Relaxed structures from a DFT study of Hf(MeCp)2Me(OMe) adsorbed on amorphous Si3N4 with 4.3 NH2 and 4.3 NH per nm²

They can include metastable forms and reference structures, such as a clean host or a free molecule. Learned potentials proposed many of the starting structures, and made any amorphous part.

A slab (C14H76HfN92OSi62), relaxed in r2SCAN+rVV10 with the first 78 atoms held:
246
Lattice="14.8504 0 0 -0.2059 15.6823 0 0 0 33" pbc="T T F"
H 13.02 4.703 5
H 5.492 12.544 5
H 11.577 2.737 5.169
H 2.224 5.796 5.18
H 4.048 10.578 5.169
H 9.546 13.637 5.18
H 4.895 0.087 5.398
H 6.408 2.757 5.417
H 12.217 7.928 5.398
H 13.73 10.598 5.417
H 0.223 4.558 5.589
H 7.545 12.399 5.589
H 4.157 3.87 5.727
H 11.479 11.711 5.727
H 0.017 7.137 5.786
H 7.34 14.978 5.786
Si 12.192 3.86 5.898
Si 4.664 11.701 5.898
H 9.923 7.277 6.009
H 2.395 15.118 6.009
H 13.265 0.943 6.179
H 5.737 8.784 6.179
N 12.342 7.451 6.282
N 4.814 15.292 6.282
H 1.965 1.413 6.474
N 8.97 2.868 6.483
N 0.587 4.529 6.536
Si 2.178 5.07 6.478
H 9.287 9.254 6.474
N 1.441 10.709 6.483
N 7.909 12.37 6.536
Si 9.501 12.911 6.478
N 3.631 4.099 6.553
H 8.647 6.42 6.608
H 5.314 6.986 6.606
N 10.953 11.94 6.553
H 1.118 14.262 6.608
H 12.636 14.827 6.606
Si 7.124 2.7 6.714
N 10.98 4.927 6.706
Si 14.446 10.541 6.714
N 3.452 12.768 6.706
N 5.484 6.014 6.828
N 12.807 13.855 6.828
Si 10.975 6.671 6.867
Si 13.918 7.426 6.882
Si 3.447 14.512 6.867
Si 6.389 15.267 6.882
N 8.33 5.551 7.019
N 0.802 13.392 7.019
N 13.073 3.293 7.276
N 5.545 11.134 7.276
N 2.119 1.667 7.433
Si 9.514 4.366 7.401
N 9.441 9.508 7.433
Si 1.986 12.207 7.401
N 6.909 1.189 7.522
Si 13.011 1.568 7.501
N 14.232 9.03 7.522
Si 5.483 9.409 7.501
Si 4.238 5.205 7.707
Si 11.56 13.046 7.707
Si 14.318 4.451 7.774
Si 6.811 5.541 7.783
N 2.79 6.118 7.84
Si 6.79 12.292 7.774
Si 14.133 13.382 7.783
N 10.112 13.959 7.84
Si 9.845 1.893 7.914
N 6.641 3.792 7.904
Si 2.317 9.735 7.914
N 13.963 11.633 7.904
N 11.346 1.037 7.985
N 3.818 8.878 7.985
N 14.023 6.166 8.137
N 6.495 14.007 8.137
N 10.729 7.092 8.543
N 3.201 14.934 8.543
Si 3.138 1.026 8.629
N 14.387 1.169 8.56
Si 0.962 2.194 8.616
Si 10.46 8.867 8.629
N 6.859 9.009 8.562
Si 8.285 10.034 8.616
N 9.862 3.391 8.788
Si 2.901 7.546 8.838
N 2.333 11.232 8.787
Si 10.225 15.386 8.839
N 9.028 0.709 8.891
N 1.499 8.55 8.889
N 4.623 1.684 8.996
Si 5.542 3.096 9.038
N 0.449 3.791 8.996
N 11.944 9.525 8.998
Si 12.864 10.937 9.038
N 7.773 11.633 8.994
Si 7.383 1.085 9.216
Si 14.704 8.926 9.217
N 4.678 4.534 9.344
N 6.422 6.385 9.317
N 11.999 12.375 9.344
N 13.737 14.227 9.315
N 2.149 1.867 9.809
Si 13.797 6.343 9.822
N 9.47 9.707 9.809
Si 6.272 14.185 9.822
Si 14.512 0.031 9.895
Si 6.985 7.873 9.899
N 6.789 2.483 10.094
Si 11.022 6.26 10.101
N 14.105 10.323 10.095
Si 3.494 14.099 10.097
N 6.36 0.113 10.255
N 12.507 5.324 10.27
N 13.679 7.952 10.253
N 4.981 13.167 10.265
Si 10.186 3.417 10.451
Si 5.721 5.368 10.511
N 3.517 7.369 10.458
Si 2.654 11.257 10.451
Si 13.046 13.208 10.512
N 10.84 15.211 10.46
Si 4.927 1.014 10.611
Si 0.705 4.341 10.619
N 0.393 5.976 10.592
N 8.426 7.309 10.62
Si 12.25 8.857 10.614
Si 8.03 12.182 10.617
N 7.717 13.816 10.591
N 0.897 15.149 10.607
N 11.711 2.663 10.837
N 9.953 5.094 10.761
N 4.182 10.502 10.83
N 2.427 12.935 10.758
N 11.075 7.673 11.142
N 3.547 15.515 11.13
N 2.309 4.331 11.24
N 9.632 12.171 11.24
N 13.691 0.746 11.267
Si 11.94 0.946 11.276
Si 2.692 2.666 11.262
N 6.161 8.587 11.268
Si 4.409 8.788 11.275
Si 10.014 10.504 11.264
Si 12.739 3.984 11.399
N 7.163 4.752 11.38
Si 8.518 5.783 11.428
Si 5.211 11.822 11.387
N 14.49 12.592 11.374
Si 0.994 13.625 11.427
N 9.085 2.651 11.516
Si 7.447 3.068 11.54
Si 3.103 5.925 11.543
H 0.526 6.466 11.47
N 1.554 10.486 11.506
Si -0.083 10.904 11.543
Si 10.428 13.764 11.542
H 7.861 14.302 11.471
N 4.34 2.333 11.586
N 14.402 3.464 11.58
N 11.663 10.177 11.59
N 6.874 11.303 11.572
Si 2.142 0.118 11.827
Si 9.466 7.959 11.842
N 4.754 5.662 11.898
N 12.079 13.502 11.902
Si 14.695 1.882 12.224
H 9.497 2.059 12.229
Si 7.166 9.725 12.223
H 1.969 9.932 12.248
N 1.622 1.703 12.317
N 8.942 9.543 12.319
H 4.807 2.605 12.445
H 12.121 10.453 12.452
H 5.087 5.186 12.725
H 12.409 13.005 12.718
N 9.452 14.318 12.835
N 11.34 0.917 12.912
N 2.149 6.47 12.852
N 8.997 6.64 12.882
N 3.803 8.762 12.907
N 4.798 12.414 12.949
N 1.48 14.489 12.871
N 6.75 2.491 13.03
N 12.318 4.58 12.958
N 14.073 10.316 13.028
H 11.406 4.999 13.07
H 14.059 9.306 13.127
H 3.888 12.833 13.086
H 6.867 1.502 13.223
H 2.148 7.422 13.18
H 9.518 15.255 13.201
H 11.607 0.079 13.418
H 11.74 1.699 13.423
H 1.579 5.829 13.376
H 4.042 7.921 13.42
H 4.199 9.542 13.423
H 8.963 13.66 13.419
H 9.561 6.264 13.629
H 2.071 14.127 13.609
H 5.018 11.8 13.721
H 4.917 14.998 13.677
N 14.051 1.824 13.833
H 7.058 3.009 13.843
H 12.562 4.003 13.751
N 6.519 9.674 13.834
H 14.557 10.691 13.838
H 3.891 0.528 14.087
H 13.9 0.885 14.182
H 6.38 8.729 14.173
H 2.636 11.36 14.434
H 14.64 2.307 14.501
H 7.126 10.145 14.495
H 1.12 12.263 14.515
C 4.356 15.449 14.503
H 6.161 13.255 14.954
C 1.906 11.799 15.122
H 5.262 0.272 15.18
O 3.636 14.466 15.185
H 0.274 14.636 15.181
H 1.995 1.129 15.283
H 1.449 10.967 15.671
H 4.746 10.863 15.764
C 6.394 13.301 16.02
H 7.329 12.757 16.186
C 0.602 14.528 16.206
H 6.573 14.344 16.286
C 2.094 1.082 16.369
Hf 2.824 13.336 16.517
H 3.135 1.286 16.627
C 4.606 11.515 16.616
H 1.488 1.886 16.799
H 14.599 12.56 16.813
C 5.305 12.716 16.857
C 1.432 15.441 16.89
C 0.348 13.423 17.059
C 3.71 11.284 17.696
H 3.043 10.442 17.795
C 4.796 13.259 18.064
C 1.737 14.87 18.152
C 1.033 13.638 18.266
H 5.127 14.181 18.523
C 3.843 12.353 18.6
H 2.351 15.325 18.918
H 1.035 12.979 19.119
H 3.309 12.476 19.529

A slab (C14H76HfN92OSi62), relaxed in r2SCAN+rVV10 with the first 78 atoms held:
246
Lattice="14.8504 0 0 -0.2059 15.6823 0 0 0 33" pbc="T T F"
H 13.02 4.703 5
H 5.492 12.544 5
H 11.577 2.737 5.169
H 2.224 5.796 5.18
H 4.048 10.578 5.169
H 9.546 13.637 5.18
H 4.895 0.087 5.398
H 6.408 2.757 5.417
H 12.217 7.928 5.398
H 13.73 10.598 5.417
H 0.223 4.558 5.589
H 7.545 12.399 5.589
H 4.157 3.87 5.727
H 11.479 11.711 5.727
H 0.017 7.137 5.786
H 7.34 14.978 5.786
Si 12.192 3.86 5.898
Si 4.664 11.701 5.898
H 9.923 7.277 6.009
H 2.395 15.118 6.009
H 13.265 0.943 6.179
H 5.737 8.784 6.179
N 12.342 7.451 6.282
N 4.814 15.292 6.282
H 1.965 1.413 6.474
N 8.97 2.868 6.483
N 0.587 4.529 6.536
Si 2.178 5.07 6.478
H 9.287 9.254 6.474
N 1.441 10.709 6.483
N 7.909 12.37 6.536
Si 9.501 12.911 6.478
N 3.631 4.099 6.553
H 8.647 6.42 6.608
H 5.314 6.986 6.606
N 10.953 11.94 6.553
H 1.118 14.262 6.608
H 12.636 14.827 6.606
Si 7.124 2.7 6.714
N 10.98 4.927 6.706
Si 14.446 10.541 6.714
N 3.452 12.768 6.706
N 5.484 6.014 6.828
N 12.807 13.855 6.828
Si 10.975 6.671 6.867
Si 13.918 7.426 6.882
Si 3.447 14.512 6.867
Si 6.389 15.267 6.882
N 8.33 5.551 7.019
N 0.802 13.392 7.019
N 13.073 3.293 7.276
N 5.545 11.134 7.276
N 2.119 1.667 7.433
Si 9.514 4.366 7.401
N 9.441 9.508 7.433
Si 1.986 12.207 7.401
N 6.909 1.189 7.522
Si 13.011 1.568 7.501
N 14.232 9.03 7.522
Si 5.483 9.409 7.501
Si 4.238 5.205 7.707
Si 11.56 13.046 7.707
Si 14.318 4.451 7.774
Si 6.811 5.541 7.783
N 2.79 6.118 7.84
Si 6.79 12.292 7.774
Si 14.133 13.382 7.783
N 10.112 13.959 7.84
Si 9.845 1.893 7.914
N 6.641 3.792 7.904
Si 2.317 9.735 7.914
N 13.963 11.633 7.904
N 11.346 1.037 7.985
N 3.818 8.878 7.985
N 14.023 6.166 8.137
N 6.495 14.007 8.137
N 10.729 7.092 8.543
N 3.201 14.934 8.543
Si 3.138 1.026 8.629
N 14.387 1.169 8.56
Si 0.962 2.193 8.616
Si 10.461 8.867 8.628
N 6.86 9.012 8.561
Si 8.285 10.036 8.616
N 9.859 3.391 8.789
Si 2.902 7.545 8.839
N 2.337 11.231 8.788
Si 10.223 15.386 8.839
N 9.027 0.71 8.892
N 1.5 8.551 8.892
N 4.622 1.684 8.997
Si 5.541 3.096 9.038
N 0.449 3.791 8.996
N 11.946 9.524 8.999
Si 12.865 10.937 9.04
N 7.773 11.634 8.995
Si 7.381 1.085 9.217
Si 14.705 8.926 9.217
N 4.677 4.535 9.342
N 6.417 6.389 9.313
N 11.999 12.375 9.344
N 13.739 14.226 9.316
N 2.147 1.865 9.809
Si 13.799 6.343 9.823
N 9.472 9.709 9.807
Si 6.269 14.185 9.821
Si 14.511 0.031 9.896
Si 6.985 7.874 9.895
N 6.78 2.48 10.1
Si 11.023 6.259 10.1
N 14.112 10.325 10.096
Si 3.493 14.1 10.094
N 6.358 0.11 10.253
N 12.509 5.324 10.269
N 13.681 7.953 10.255
N 4.978 13.166 10.26
Si 10.181 3.417 10.453
Si 5.722 5.37 10.508
N 3.515 7.369 10.46
Si 2.658 11.26 10.452
Si 13.042 13.21 10.511
N 10.836 15.209 10.46
Si 4.929 1.014 10.614
Si 0.704 4.339 10.62
N 0.394 5.974 10.592
N 8.427 7.311 10.613
Si 12.249 8.854 10.616
Si 8.027 12.181 10.619
N 7.713 13.816 10.595
N 0.897 15.151 10.61
N 2.42 12.937 10.747
N 11.708 2.662 10.835
N 9.955 5.096 10.759
N 4.183 10.506 10.843
N 11.075 7.672 11.141
N 3.548 15.512 11.133
N 2.308 4.328 11.241
N 9.63 12.17 11.24
N 13.686 0.744 11.265
Si 11.934 0.946 11.276
Si 2.69 2.662 11.263
N 6.16 8.584 11.264
Si 4.41 8.788 11.276
Si 10.013 10.504 11.262
Si 12.737 3.982 11.398
N 7.167 4.755 11.365
Si 8.519 5.785 11.421
Si 5.21 11.833 11.394
N 14.486 12.597 11.379
Si 0.992 13.626 11.424
N 9.08 2.661 11.524
Si 7.44 3.07 11.545
Si 3.104 5.921 11.543
H 0.527 6.461 11.472
N 1.557 10.496 11.518
Si -0.082 10.913 11.542
Si 10.424 13.763 11.544
H 7.836 14.305 11.474
N 4.335 2.33 11.59
N 14.4 3.461 11.578
N 11.662 10.177 11.586
N 6.871 11.301 11.573
Si 2.145 0.114 11.83
Si 9.465 7.959 11.838
N 4.755 5.658 11.898
N 12.075 13.503 11.899
Si 14.69 1.879 12.223
H 9.488 2.053 12.226
Si 7.165 9.722 12.218
H 1.969 9.899 12.226
N 1.618 1.698 12.317
N 8.941 9.543 12.316
H 4.806 2.632 12.436
H 12.121 10.442 12.451
H 5.087 5.169 12.717
H 12.405 13.02 12.722
N 2.145 6.467 12.848
N 11.322 0.921 12.905
N 8.994 6.641 12.877
N 3.804 8.759 12.911
N 4.798 12.468 12.932
N 9.477 14.299 12.863
N 1.483 14.479 12.871
N 6.725 2.531 13.032
N 12.318 4.577 12.958
N 14.071 10.352 13.036
H 3.991 13.068 13.032
H 11.4 4.984 13.072
H 6.652 1.539 13.226
H 2.162 7.413 13.192
H 14.166 9.364 13.243
H 9.447 15.254 13.18
H 11.547 0.074 13.416
H 11.729 1.693 13.424
H 1.597 5.819 13.389
H 4.046 7.91 13.41
H 4.234 9.523 13.427
H 8.882 13.659 13.361
H 9.56 6.262 13.622
H 2.032 14.111 13.639
H 12.567 3.997 13.747
H 4.929 11.889 13.747
N 14.043 1.81 13.828
N 6.513 9.658 13.825
H 14.378 10.879 13.844
H 7.086 2.993 13.857
H 4.297 0.357 14.106
H 13.876 0.866 14.156
H 6.414 8.708 14.166
H 2.282 11.754 14.2
H 14.634 2.267 14.513
H 7.098 10.157 14.485
H 5.423 14.955 14.504
H 1.861 0.883 14.684
C 4.929 0.003 14.928
H 0.083 14.34 14.906
H 6.31 12.797 15.183
H 5.51 0.864 15.277
C 2.397 11.948 15.274
O 2.76 13.275 15.496
C 1.944 0.712 15.748
H 3.154 11.251 15.658
H 1.444 11.715 15.767
H 5.465 11.427 15.909
C -0.04 14.517 15.975
C 6.1 12.287 16.126
H 13.819 14.952 16.14
H 3.474 2.216 16.358
H 7.047 11.901 16.515
H -0.023 13.559 16.497
C 1.016 15.437 16.491
C 2.798 1.422 16.637
Hf 3.481 14.739 16.559
H 6.648 15.064 16.886
C 5.468 13.199 17.123
C 5.867 14.527 17.402
C 1.469 15.517 17.833
C 2.615 0.895 17.927
H 3.874 11.947 18.038
C 4.412 12.885 18.011
C 5.078 15.024 18.463
H 1.103 14.915 18.653
H 3.111 1.217 18.829
C 4.167 14.006 18.837
H 5.364 0.322 18.905
H 3.425 14.071 19.618
